Simulation summary

Crystal & System & Theory & Remark & ¹¹⁵In NQCC (C_Q) [MHz] & Asymmetry parameter η of the electric field gradient tensor \\
\hline
amorphous InGaZnO4 of low density (5.24 g/cm³) & In atom (bonded to 4 O; 3.07 Å from the defect) at an O vacancy holding one H (charge +1; as H on metal; the missing O was bonded to 2 In, 1 Ga and 1 Zn; nearest metals Ga at 1.8 Å, Zn at 2.0 Å, In at 2.5 Å, In at 3.1 Å and In at 3.7 Å) & r2SCAN & such values missed their lab check, which had only other elements; a learned potential made the glass & -177 & 0.89 \\